First-principles data

DFT (r2SCAN) gives a (101)-oriented surface of Pd2Pt4Mg2B (space group I4/mmm, tetragonal) (18.6 Å film) a vacuum work function of 4.93 eV.
DFT (r2SCAN) predicts that a (110)-oriented surface of Zn5TiZr4 (space group P4/mmm, tetragonal) (9.2 Å film) has a vacuum work function of 4.05 eV.
hybrid DFT (HSE06) gives a (100)-oriented surface of BiLaTe (space group Pnma, orthorhombic) (12.0 Å film) a vacuum work function of 4.36 eV.
r2SCAN+SOC gives a (001)-oriented surface of TaZrSi (space group I4/mmm, tetragonal) (7.3 Å film) (remark: doubtful: the k-mesh, or the interpolation on it, may be too coarse) a vacuum work function of 3.05 eV.
HSEsol predicts that a (100)-oriented surface of BiAg2BaAs (space group P4/nmm, tetragonal) (9.4 Å film) has a vacuum work function of 3.82 eV.
hybrid DFT (HSE06) predicts that a (110)-oriented surface of NiRuSc2 (space group P4/mmm, tetragonal) (11.2 Å film) has a vacuum work function of 3.84 eV.
rev-vdW-DF2 gives an isolated sheet of Bi3Te4 (space group R-3m, rhombohedral) (1 layer) a vacuum work function of 4.47 eV.
DFT (r2SCAN) predicts that a (101)-oriented surface of Sn4AuPt (space group P4/mmm, tetragonal) (7.6 Å film) has a vacuum work function of 4.21 eV.
DFT (r2SCAN) predicts that a (11-20)-oriented surface of PdBaP (space group P63/mmc, hexagonal) (4.2 Å film) has a vacuum work function of 2.67 eV.
LDA+SOC predicts that a (110)-oriented surface of ZrScP2 (space group P4/mmm, tetragonal) (7.9 Å film) has a vacuum work function of 3.99 eV.
hybrid DFT (HSE06) gives a (100)-oriented surface of Rh5Ta4 (space group I4/mmm, tetragonal) (4.2 Å film) (remark: doubtful) a vacuum work function of 4.45 eV.
hybrid DFT (HSE06) gives a slab cut parallel to the (110) plane of RuWTa4 (about 9 Å thick, with Co for the outermost Ru) a vacuum work function of 4.51 eV.
DFT-LDA gives a (001)-oriented surface of CuAu2 (space group I4/mmm, tetragonal) (11.4 Å film) (remark: doubtful) a vacuum work function of 5.42 eV.
hybrid DFT (HSE06) gives the (100) surface of Ir3Co (space group I4/mmm) (7.5 Å film) a vacuum work function of 5.11 eV.
DFT (r2SCAN) gives a (010)-oriented surface of Ni3Si4 (space group C2/m, monoclinic) (9.0 Å film) a vacuum work function of 4.97 eV.
r2SCAN+D3(BJ) gives an isolated sheet of VZrS2Se2 (space group P2/m, monoclinic) (2 layers) a vacuum work function of 5.96 eV.
optPBE-vdW predicts that a slab cut parallel to the (10-10) plane of Bi2La3Se (about 12 Å thick (on the ordered crystal's own axes), with Sb for the outermost Bi) has a vacuum work function of 3.47 eV.
r2SCAN+D3(BJ)-ATM+SOC gives a (110)-oriented surface of AlZnAuSc (space group F-43m, cubic) (6.8 Å film) a vacuum work function of 4.12 eV.
DFT (PBEsol) gives a (100)-oriented surface of LaSrSi4 (space group I-4m2, tetragonal) (4.4 Å film) a vacuum work function of 3.08 eV.
HSE12s+SOC gives a (100)-oriented surface of GaAu2BaGe (space group P4/nmm, tetragonal) (4.6 Å film) (remark: doubtful) a vacuum work function of 2.96 eV.
DFT (r2SCAN) predicts that a (100)-oriented surface of SnV7 (space group I4/mmm, tetragonal) (10.6 Å film) has a vacuum work function of 4.57 eV.
MS0 gives a (100)-oriented surface of Sn2Mg (space group C2/m, monoclinic) (9.5 Å film) a vacuum work function of 4.28 eV.
HISS predicts that a slab cut parallel to the (001) plane of Zn3Cu2Au4 (about 12 Å thick (on the ordered crystal's own axes), with Pd for the outermost Au) has a vacuum work function of 4.55 eV.
DFT (r2SCAN) gives the (110) surface of Ti5MnRh4 (space group P4/mmm) (6.3 Å film) (remark: doubtful) a vacuum work function of 4.21 eV.